DFT results

Calculations on an inhibitor layer of hexafluoroacetylacetone (enol) (bound by Hhfac + OH* → C5HO2F6* + H2O) on amorphous HfO2 with 6.7 OH per nm² (1.19 nm² cell) with ωB97M-V//r2SCAN+rVV10 (remark: r2SCAN+rVV10 missed its lab check on layers' densities and losses; one patch of a glass that a learned potential made) yield a saturation packing density, limited by available sites or by a loss of over 0.8 eV in energy gain relative to the first molecule of 2.5 molecules per nm².